Calculated properties

Task: estimate the DFT (r2SCAN) result for rhombohedral In5N3P2 (space group R3m).
Answer: volume per atom 19 Å^3/atom

Task: estimate the hybrid DFT (HSE06) result for NiAuSn6 (space group R-3).
Answer: calculated band gap Eg 0.0 eV

Task: estimate the HSE03 result for WCo4Al (space group F-43m) (remark: doubtful: the cell isn't fully relaxed).
Answer: magnetization M 1.2 μB per atom

Q: What does DSH give for triclinic Rb2Hg3Pb2S8 (space group P-1)?
A: The calculated lowest direct band-gap energy E_dir is 2.440 eV.

Q: What does DFT-PBEsol give for AgCuCdSiS4 (space group I-4)?
A: The ΔEf is -0.5 eV/atom.

Task: estimate the DFT-PBEsol result for LaGaO (space group P4/nmm) (remark: without LO-TO splitting).
Answer: highest optical phonon frequency at Γ 456 1/cm

Task: estimate the vdW-DF-C09 result for Na2AuCoO4 (space group Pm) (at 4 GPa).
Answer: magnetization M 0.0 μB per atom

Task: estimate the r²SCANh result for monoclinic InGaO3 (space group C2/c).
Answer: calculated band gap Eg 3.0 eV
When InGaO3 (β-Ga2O3 type, C2/m) is measured, the band gap is 3.3 eV (approximate).

Task: estimate the r²SCAN+rVV10 result for rhombohedral CdHg2Zn2Se5 (space group R3m).
Answer: volume per atom 26 Å^3/atom

Task: estimate the DFT-PBEsol result for tetragonal Hg4SSeTe2 (space group I-4) (+1.6% biaxial strain in the (100) plane).
Answer: volume per atom 31 Å^3/atom

Task: estimate the PET-OMat-S+D3(BJ) (machine-learned potential) result for triclinic Pb4H6Cl10Si4 (space group P-1) (remark: without LO-TO splitting).
Answer: highest optical phonon frequency at Γ 1713 1/cm

Q: What does hybrid DFT (HSE06) give for tetragonal Pb4MgS3Se2 (space group I4mm) (+4.5% shear strain between [100] and [001]) (remark: doubtful: the cells may differ in a second way, such as a distortion that only some of them made, so their differences needn't come from the stated change)?
A: The calculated band gap Eg is 1.1 eV.

Q: What does GFN1-xTB (tight binding) give for Ti6O (space group P-31m) (-1.2% biaxial strain in the (11-20) plane)?
A: The E(ε) − E(0) is 2.438 meV atom⁻¹ and the avg. in-plane stress (+ = tension) is -2.979 GPa.

Task: estimate the DFT-PBEsol result for InAl5SbAs5 (space group P3m1) (at 4 GPa).
Answer: volume per atom 23 Å^3/atom

Q: What does DFT (r2SCAN) give for hexagonal ZrAgAl (space group P-62m)?
A: The lowest ω_opt(Γ) (< 0 if imaginary) is 90.73 1/cm.

Q: What does DFT (r2SCAN) give for monoclinic HfTi3O8 (space group Cm) (-1% biaxial strain in the (001) plane)?
A: The volume per atom is 12 Å^3/atom.

Task: estimate the hybrid DFT (HSE06) result for tetragonal Pt4Cd3Al (space group I4/mmm).
Answer: lowest ω_opt(Γ) (< 0 if imaginary) 65.60 1/cm

Task: estimate the LDA+SOC result for NiAs-type TiTe (space group P63/mmc).
Answer: density of states within about 0.2 eV of the Fermi energy 0.816 states/eV per atom

Task: estimate the DFT-PBEsol result for monoclinic Ta4RuCo7 (space group P2/m) (+2.4% biaxial strain in the (001) plane).
Answer: a 4.885 Å, cell parameter along the b axis 4.830 Å, lattice constant c 6.560 Å, mass per unit volume 13.28 g/cm3, average distance from each atom to its closest neighbor 2.470 Å and shortest Co–neighbor distance in the first coordination shell 2.340 Å

Task: estimate the DFT (LDA) result for TiPtSn (space group P63/mmc).
Answer: ΔEf -0.7 eV/atom

Task: estimate the EAM (force field) result for R-phase NiTi (space group P-3) (-0.5% uniaxial strain along [0001]) (remark: doubtful).
Answer: E(ε) − E(0) 0.252 meV atom⁻¹ and uniaxial stress σ (positive in tension) -1.149 GPa

Task: estimate the PET-MAD-S 1.6 (machine-learned potential) result for Nb2InSn3 (space group Fdd2).
Answer: lowest ω_opt(Γ) (< 0 if imaginary) -40.37 1/cm

Task: estimate the DFT (LDA) result for FeCo2Ni (space group P2/m).
Answer: ΔEf 0.0 eV/atom

Q: What does HSE06+D3 give for AlH2Br (space group C2/m)?
A: The H-site bond distance averaged over the first neighbor shell is 1.669 Å.

Q: What does HSE06+D3(BJ) give for monoclinic Ge6H22N2O6P2 (space group P21/c) (remark: doubtful: it includes the strain energy of another functional's geometry)?
A: The ΔEf is -0.5 eV/atom.

Q: What does PET-MAD-S 1.6+D3(BJ) (machine-learned potential) give for tetragonal K2CaCl4 (space group I4/mmm)?
A: The compression modulus is 22 GPa.

Q: What does DFT (LDA) give for orthorhombic InAlS2Se (space group Cmc21) (+3% biaxial strain in the (010) plane)?
A: The effective mass of electrons is 0.20 m₀.

Q: What does DFT-PBEsol give for SnSiGeO6 (space group P1) (+2.4% biaxial strain in the (010) plane)?
A: The calculated band gap Eg is 2.9 eV.

Q: What does hybrid DFT (HSE06) give for rhombohedral Ti3Cr2 (space group R-3m) (remark: doubtful: it includes the strain energy of another functional's geometry)?
A: The ΔEf is 0.4 eV/atom.

Task: estimate the DFT (r2SCAN) result for orthorhombic SnGe (space group Amm2).
Answer: ΔEf 0.3 eV/atom

Task: estimate the SevenNet-0 (machine-learned potential) result for tetragonal MnPd2PtNi4 (space group P4/mmm).
Answer: compression modulus 178 GPa

Task: estimate the r²SCAN+D3(BJ) result for triclinic C12H4I4Se2S4 (space group P-1).
Answer: ΔEf 0.2 eV/atom